First-principles data

Within DFT-r2SCAN, Heusler InPd<sub>2</sub>Lu is found to have a calculated density of 11.29 g/cm³, a formation energy with respect to competing phases of -46 meV atom⁻¹, an atomization energy per atom of 4.62 eV per atom and a Fermi-level density of states of 0.43 per eV per atom.
Tl2SnTe2 (space group Cm) (no spin) was studied in r2SCAN+rVV10, where its calculated density equals 7.83 g/cm³ and its atomization energy per atom equals 2.93 eV per atom.
Fe<sub>4</sub>P<sub>3</sub>O<sub>15</sub>H<sub>3</sub> (space group C2/c, no. 15) was studied in r2SCAN+U, where its calculated density equals 3.50 g/cm³ and its formation energy with respect to competing phases equals -16 meV atom⁻¹.
AlIn<sub>2</sub>ClF<sub>4</sub> (space group P2, no. 3) was studied in r2SCAN+rVV10, where its calculated density equals 4.48 g/cm³ and its atomization energy per atom equals 4.37 eV per atom.
Within DFT-r2SCAN, CdHgPbO<sub>4</sub> (space group Pmc2<sub>1</sub>, no. 26) is found to have a calculated density of 10.03 g/cm³, an atomization energy per atom of 3.12 eV per atom and a Fermi-level density of states of 0.035 per eV per atom.
Zn<sub>3</sub>CdNi<sub>3</sub>La<sub>12</sub> (space group R3, no. 146) (NSP calculation) was studied in r2SCAN+rVV10, where its calculated density equals 6.54 g/cm³, its atomization energy per atom equals 3.98 eV per atom and its Fermi-level density of states equals 1.154 per eV per atom.
LiMn4GaSe6 (space group P63) was studied in DFT-r2SCAN, where its calculated density equals 4.34 g/cm³, its formation energy with respect to competing phases equals 13 meV atom⁻¹ and its atomization energy per atom equals 3.67 eV per atom.
Within r2SCAN+rVV10, PdRu<sub>5</sub>U<sub>2</sub>C<sub>2</sub> (space group P4/mmm, no. 123) is found to have a calculated density of 12.77 g/cm³, a formation energy with respect to competing phases of 204 meV atom⁻¹, an atomization energy per atom of 6.66 eV per atom and a Fermi-level density of states of 0.51 per eV per atom.
FeLiO<sub>2</sub> (space group P4<sub>1</sub>2<sub>1</sub>2, no. 92) was studied in r2SCAN+U, where its calculated density equals 3.42 g/cm³ and its formation energy with respect to competing phases equals 26 meV atom⁻¹. Experiment gives FeLiO2 (cubic, Fm-3m) a density of 4.368 g/cm³ (single crystal).
CsMnO4 (space group Pnma) was studied in r2SCAN+U, where its calculated density equals 3.64 g/cm³ and its formation energy with respect to competing phases equals 61 meV atom⁻¹. In experiments on it, the density is 3.507 g/cm³.
Within DFT-r2SCAN, TcMnBa<sub>2</sub>O<sub>6</sub> (space group P6<sub>3</sub>mc, no. 186) is found to have a calculated density of 6.52 g/cm³, a formation energy with respect to competing phases of 18 meV atom⁻¹ and an atomization energy per atom of 5.56 eV per atom.
Ra2NbMoO6 (space group Fm-3m) was studied in DFT-r2SCAN, where its calculated density equals 8.60 g/cm³ and its atomization energy per atom equals 6.03 eV per atom.